- β-Si₃N₄, (Ge_Si + Hᵢ) complex, μ_tot(q = -2) = 1 μB, μ_tot(q = -3) = 0 μB, q = -2 in a metastable atomic configuration: HSE06 hybrid DFT (remark: it has rearranged away from the named sites; one charge is never the lowest (negative U); the pair isn't bound at some charges; such energies were too low in their lab check) vertical photoionization energy for electron emission from charge state -3 2.64 eV, Eem^vert (h⁺ capture, initial q = -3) 3.12 eV
- rutile GeO₂, Cu_Ge, total spin moment of 2 μB in the -1 charge state and 1 μB in the -2 charge state: r2SCAN meta-GGA (remark: such energies were too low in their lab check) vertical photoionization energy for electron emission from charge state -2 1.12 eV, Eem^vert (h⁺ capture, initial q = -2) 1.38 eV
- ordered Hf₀.₅Zr₀.₅O₂ [Pc], La_Hf, total spin moment of 2 μB in the +1 charge state and 1 μB in the 0 charge state: r2SCAN meta-GGA (remark: the same atoms are lower as another defect; the host also self-traps holes; such energies were too low in their lab check) vertical hole photoionization energy of the defect in charge state +1 0.93 eV
- rutile TiO2 [P42/mnm], W on Ti's site, net spin 0 μB at charge +2 and 1 μB at charge +1: HISS (remark: depends on the cell's size; such values missed their lab check) vertical photoionization energy for electron emission from charge state +1 1.90 eV
- zircon-type ZrSiO₄, P_Si, total spin moment of 0 μB in the +1 charge state and 1 μB in the 0 charge state: r2SCAN meta-GGA (remark: one charge is never the lowest (negative U); such energies were too low in their lab check) vertical photoionization energy for electron emission from charge state 0 0.54 eV, Eem^vert (h⁺ capture, initial q = 0) 4.69 eV
- β-Ga₂O₃, (Ca_Ga + V_O) complex, 4 O around the Ga site (mean 1.84 Å) and 3 Ga around the O site (mean 1.91 Å), M = 2 μ_B for charge +3, 1 μ_B for charge +2: HSE06 hybrid DFT (remark: the host also self-traps holes; such energies were too low in their lab check) vertical hole photoionization energy of the defect in charge state +3 1.60 eV
- monoclinic HfO2 [P21/c], Sn on Hf's site next to Ta on Hf's site, net spin 1 μB at charge -2 and 2 μB at charge -3: HISS (remark: the pair isn't bound at some charges; such values missed their lab check) vertical photoionization energy for electron emission from charge state -3 1.25 eV
- wurtzite ZnO [P63mc], Ru on Zn's site, net spin 5 μB at charge +1 and 4 μB at charge 0: HSE06 hybrid DFT (remark: such energies were too low in their lab check) vertical photoionization energy for electron emission from charge state 0 1.19 eV, Eem^vert (h⁺ capture, initial q = 0) 1.36 eV
- hexagonal La2O3 [P-3m1], Co on La's site, net spin 5 μB at charge +1 and 4 μB at charge 0: HSE06 hybrid DFT (remark: the host also self-traps holes; such energies were too low in their lab check) vertical hole photoionization energy of the defect in charge state +1 2.12 eV
- theta-Al₂O₃, Hf_Al, Al site with O coordination number 6 and average bond distance 1.93 Å, supercell moment 1 μB for charge 0, 0 μB for charge -1: r2SCAN meta-GGA (remark: such energies were too low in their lab check) vertical photoionization energy for electron emission from charge state -1 2.19 eV, Eem^vert (h⁺ capture, initial q = -1) 3.37 eV